With PBEsol+DMFT, we obtain for Pd2Fe3 [#123] a largest lasting magnetic moment of any d shell in the paramagnetic regime of 2.808 μ_B and a largest equal-time local magnetic moment of any d shell of 2.942 μ_B. Calculations on Ba-site Ca (Ca_Ba) in cubic perovskite NbBaO3 (1 out of 8) with PBEsol+DMFT yield a largest lasting magnetic moment of any d shell in the paramagnetic regime of 0.193 μ_B and a largest equal-time local magnetic moment of any d shell of 1.486 μ_B. Calculations on a neutral vacancy on the Ti sublattice (v_Ti) in VTi3Te8 [#166] (24-atom simulation cell) with PBEsol+DMFT yield a largest lasting magnetic moment of any d shell in the paramagnetic regime of 1.958 μ_B and a largest equal-time local magnetic moment of any d shell of 2.538 μ_B. Calculations on Pt3Rh [#69] with PBEsol+DMFT yield a largest lasting magnetic moment of any d shell in the paramagnetic regime of 0.262 μ_B, a largest equal-time local magnetic moment of any d shell of 1.303 μ_B and a m*/m_band of 1.107. With PBEsol+DMFT, we obtain for A15 PdV3 a largest lasting magnetic moment of any d shell in the paramagnetic regime of 0.385 μ_B and a largest equal-time local magnetic moment of any d shell of 1.948 μ_B. With PBEsol+DMFT, we obtain for Co-site Cd (Cd_Co) in Heusler AlCo2Nb (Cd doping level: 12.5%) a largest lasting magnetic moment of any d shell in the paramagnetic regime of 0.708 μ_B and a largest equal-time local magnetic moment of any d shell of 1.722 μ_B. Calculations on NbTa7N6 [#12] with PBEsol+DMFT yield a largest lasting magnetic moment of any d shell in the paramagnetic regime of 0.070 μ_B, a largest equal-time local magnetic moment of any d shell of 1.631 μ_B and a m*/m_band of 1.011. Calculations on MnRbAs [#129] with PBEsol+DMFT (remark: doubtful: this method may have relaxed the cell to another structure than the given one) yield a largest lasting magnetic moment of any d shell in the paramagnetic regime of 3.331 μ_B and a largest equal-time local magnetic moment of any d shell of 3.539 μ_B. With PBEsol+DMFT, we obtain for a (10-10) film of Pd2LaMgGe2 (about 8 Å thick, orientation given in the ordered crystal's axes, with nickel in place of the outermost palladium) a largest lasting magnetic moment of any d shell in the paramagnetic regime of 0.063 μ_B, a largest equal-time local magnetic moment of any d shell of 0.955 μ_B and a m*/m_band of 1.090. With PBEsol+DMFT, we obtain for the (11-20) surface of Al2Ag2Co [#160] (4.2 Å thick film) a largest lasting magnetic moment of any d shell in the paramagnetic regime of 1.325 μ_B, a largest equal-time local magnetic moment of any d shell of 1.743 μ_B and a m*/m_band of 3.033. Calculations on GaRhMn2 [#216] with PBEsol+DMFT (remark: not the ground state) yield a largest lasting magnetic moment of any d shell in the paramagnetic regime of 3.471 μ_B and a largest equal-time local magnetic moment of any d shell of 3.657 μ_B. Calculations on Cr4MoSc [#216] with PBEsol+DMFT yield a largest lasting magnetic moment of any d shell in the paramagnetic regime of 0.144 μ_B and a largest equal-time local magnetic moment of any d shell of 2.009 μ_B. Calculations on Hg-site vanadium in β-HgS [#216] (1 out of 27) with PBEsol+DMFT yield a largest lasting magnetic moment of any d shell in the paramagnetic regime of 2.204 μ_B and a largest equal-time local magnetic moment of any d shell of 2.497 μ_B. Calculations on CaMnGe2O7 [C2] with PBEsol+DMFT yield a largest lasting magnetic moment of any d shell in the paramagnetic regime of 2.972 μ_B and a largest equal-time local magnetic moment of any d shell of 3.163 μ_B. Calculations on the (110) surface of V3Se4 [#12] (12.8 Å thick film) with PBEsol+DMFT (remark: not the ground state) yield a largest lasting magnetic moment of any d shell in the paramagnetic regime of 2.231 μ_B and a largest equal-time local magnetic moment of any d shell of 2.647 μ_B. Calculations on CrAsO4 [Pnma] with PBEsol+DMFT yield a largest lasting magnetic moment of any d shell in the paramagnetic regime of 2.940 μ_B and a largest equal-time local magnetic moment of any d shell of 3.073 μ_B. With PBEsol+DMFT, we obtain for TiV2Mn [Immm] a largest lasting magnetic moment of any d shell in the paramagnetic regime of 0.247 μ_B, a largest equal-time local magnetic moment of any d shell of 1.907 μ_B and a m*/m_band of 1.287. With PBEsol+DMFT, we obtain for In-site Sn (Sn_In) in InPt6Cr [#123] (1 out of 4) a largest lasting magnetic moment of any d shell in the paramagnetic regime of 3.521 μ_B and a largest equal-time local magnetic moment of any d shell of 3.767 μ_B. With PBEsol+DMFT, we obtain for Nb2TiGe6 [#21] a largest lasting magnetic moment of any d shell in the paramagnetic regime of 0.084 μ_B, a largest equal-time local magnetic moment of any d shell of 1.727 μ_B and a m*/m_band of 1.089. With PBEsol+DMFT, we obtain for the (010) surface of CrTl2AgCl6 [#12] (10.3 Å thick film) a largest lasting magnetic moment of any d shell in the paramagnetic regime of 3.055 μ_B and a largest equal-time local magnetic moment of any d shell of 3.221 μ_B. With PBEsol+DMFT, we obtain for Al-site Fe (Fe_Al) in AlV3 [#223] (1 out of 8) a largest lasting magnetic moment of any d shell in the paramagnetic regime of 0.433 μ_B and a largest equal-time local magnetic moment of any d shell of 1.945 μ_B. With PBEsol+DMFT, we obtain for In-site Ge (Ge_In) in Cu3Au-type InNi3 (Ge doping level: 12.5%) a largest lasting magnetic moment of any d shell in the paramagnetic regime of 0.184 μ_B and a largest equal-time local magnetic moment of any d shell of 1.004 μ_B. With PBEsol+DMFT, we obtain for the (110) surface of RuH [Fm-3m] (5.6 Å film) a largest lasting magnetic moment of any d shell in the paramagnetic regime of 0.268 μ_B, a largest equal-time local magnetic moment of any d shell of 1.622 μ_B and a m*/m_band of 1.313. With PBEsol+DMFT, we obtain for the (11-20) surface of MgSc2MnO6 [R-3] (7.9 Å film) a largest lasting magnetic moment of any d shell in the paramagnetic regime of 2.951 μ_B and a largest equal-time local magnetic moment of any d shell of 3.142 μ_B. Calculations on Fe-site Mn (Mn_Fe) in Al2Fe [#70] (1 out of 16) with PBEsol+DMFT yield a largest lasting magnetic moment of any d shell in the paramagnetic regime of 0.659 μ_B and a largest equal-time local magnetic moment of any d shell of 2.039 μ_B. Calculations on AuMnAg14 [#2] with PBEsol+DMFT yield a largest lasting magnetic moment of any d shell in the paramagnetic regime of 3.949 μ_B and a largest equal-time local magnetic moment of any d shell of 4.013 μ_B. With PBEsol+DMFT, we obtain for Co-site Al (Al_Co) in CoCa2C2N2 [#72] (1 out of 4) a largest lasting magnetic moment of any d shell in the paramagnetic regime of 0.095 μ_B and a largest equal-time local magnetic moment of any d shell of 1.290 μ_B. Calculations on the (11-20) surface of GaZnMn4C2 [#187] (4.3 Å thick film) with PBEsol+DMFT yield a largest lasting magnetic moment of any d shell in the paramagnetic regime of 2.748 μ_B and a largest equal-time local magnetic moment of any d shell of 3.091 μ_B. Calculations on a neutral Pt-on-Ni antisite defect (Pt_Ni) (next to 4 Fe, 2 Ni, 2 Pd and 4 Pt) in Ni4PdPt4Fe3 [#6] (24-atom simulation cell) with PBEsol+DMFT yield a largest lasting magnetic moment of any d shell in the paramagnetic regime of 2.801 μ_B and a largest equal-time local magnetic moment of any d shell of 2.961 μ_B. With PBEsol+DMFT, we obtain for Co3Se4 [#12] a largest lasting magnetic moment of any d shell in the paramagnetic regime of 0.904 μ_B, a largest equal-time local magnetic moment of any d shell of 1.608 μ_B and a m*/m_band of 1.956. With PBEsol+DMFT, we obtain for NiCo2Fe2 [#107] a largest lasting magnetic moment of any d shell in the paramagnetic regime of 2.027 μ_B and a largest equal-time local magnetic moment of any d shell of 2.497 μ_B. Calculations on the (10-10) surface of Al3MnY3Si2 [#189] (5.9 Å thick film) with PBEsol+DMFT (remark: not the ground state) yield a largest lasting magnetic moment of any d shell in the paramagnetic regime of 2.685 μ_B and a largest equal-time local magnetic moment of any d shell of 3.025 μ_B.